Simulation summary

According to DFT-r2SCAN, Ta5Ru (C2/m) (remark: without LO-TO splitting) has a highest zone-center phonon frequency of 206 cm⁻¹.